| Compound | Case | Theory | Remark | Quadrupole coupling C_Q of ¹⁷O [MHz] | Field-gradient asymmetry η |
|---|---|---|---|---|---|
| amorphous InGaZnO4 (cooled at 270 K/ps) | O atom (bonded to 1 In, 1 Ga and 1 Zn; 3.45 Å from the defect) at interstitial H (charge -1; as a hydroxyl; nearest metals In at 2.7 Å, In at 2.8 Å, Ga at 3.2 Å, In at 3.5 Å and Zn at 3.5 Å) | r2SCAN meta-GGA | such values missed their lab check; a learned potential made the glass; it may ionize in a larger cell; metals trap two of the electrons, and in HSE06 such forms are almost never as stable as charge +1 | 5.86 | 0.40 |